Task: estimate the PBE+D3(BJ) result for BiSb3SeTe5 in R3m, No. 160.
Answer: E_form -0.17 eV/atom

Task: estimate the PBE+U result for MnCoLiO4 in Imma, No. 74.
Answer: E_form -1.87 eV/atom

Q: What does PBE give for BaSrZrHfO6 in Pmmm (remark: doubtful: it includes the strain energy of another functional's geometry)?
A: The E_form is -3.33 eV/atom.

Task: estimate the r²SCAN result for Pt3CoGeSi3 in Pm, No. 6 (remark: doubtful: it includes the strain energy of another functional's geometry).
Answer: E_form -0.58 eV/atom

Task: estimate the PBE result for SnTiPb2O6 in P4/mmm, No. 123.
Answer: E_form -1.79 eV/atom

Q: What does PBE give for Al2Co5Pt in R-3m, No. 166?
A: The E_form is -0.24 eV/atom.

Q: What does PBE+U give for Rb2InCrF6 in Fm-3m?
A: The E_form is -2.86 eV/atom.

Q: What does r2SCAN+D3(BJ) give for ordered WS1.5Se0.5 in P-3m1, No. 164?
A: The E_form is -0.88 eV/atom.

Q: What does SevenNet-l3i5 (machine-learned potential) give for Zn2AuMn3 in P-3m1, No. 164?
A: The E_form is 0.02 eV/atom.

Task: estimate the PET-OMat-S (machine-learned potential) result for Cu2AgIn in P-3m1, No. 164.
Answer: E_form 0.20 eV/atom

Task: estimate the PBE result for CrNb4CN4 in R3m, No. 160.
Answer: E_form -0.79 eV/atom

Q: What does PET-OMat-S (machine-learned potential) give for ZrSiC2 in P3m1, No. 156?
A: The E_form is -0.05 eV/atom.

Task: estimate the PBE result for ordered Cd1.5Zn1.5P2 in P-43m, No. 215.
Answer: E_form 0.08 eV/atom

In experiments on SiC (phase not stated), the formation enthalpy is -15 kcal/mol (298 K).
Task: estimate the optB88-vdW result for 2H-SiC in P63mc, No. 186 (wurtzite starting geometry) (remark: doubtful: it includes the strain energy of another functional's geometry).
Answer: E_form -0.31 eV/atom

Task: estimate the PBE+D3(BJ) result for Hf2S2SeTe in Pm, No. 6.
Answer: E_form -1.19 eV/atom

Task: estimate the PBEsol result for BiCuPdAg in P3m1, No. 156.
Answer: E_form 0.22 eV/atom

Task: estimate the PBE result for half-Heusler FeTaSb.
Answer: E_form -0.27 eV/atom

Task: estimate the PBEsol result for InCr2 in I4/mmm, No. 139.
Answer: E_form 0.27 eV/atom

Q: What does PBE give for ordered Ga2Se1.5Te1.5 in C2, No. 5 (remark: doubtful: it includes the strain energy of another functional's geometry)?
A: The E_form is -0.40 eV/atom.

Task: estimate the PBEsol result for HfTa3O8 in Pmmm.
Answer: E_form -2.82 eV/atom

Q: What does LDA give for Tl2TeI6 in Fm-3m, No. 225?
A: The E_form is -0.60 eV/atom.

Task: estimate the PBEsol result for ordered Sn0.2Si0.8 in R3m, No. 160.
Answer: E_form 0.11 eV/atom

Task: estimate the vdW-DF2 result for Ag4C2N3F3 in P-62m, No. 189 (remark: doubtful: it relaxed to a cell whose proportions differ from the given one's by over 8%).
Answer: E_form 0.21 eV/atom

Task: estimate the PET-OMat-S (machine-learned potential) result for ScInAl4N6 in Cm.
Answer: E_form -1.24 eV/atom